r2SCAN, without spin-orbit coupling, over all directions run on t-hafnium oxide finished: CBM effective mass = 0.96 mₑ
HSE06 with spin-orbit coupling where it matters run on herzenbergite (tin monosulfide) finished: CBM effective mass = 0.25 mₑ [observed: electron mass 0.45 m_e (density-of-states, approximate)]